DFT results

formula, space group, system, functional, lowest zone-center optical phonon frequency (negative if imaginary) [cm^-1]
orthorhombic NiMnAs, Pmm2, -, MACE-MPA-0 (machine-learned potential), 60.68
trigonal SnSi5, P3m1, "+1% biaxial strain in the (0001) plane, other dimensions held", PET-MAD-S 1.6 (machine-learned potential), 70.07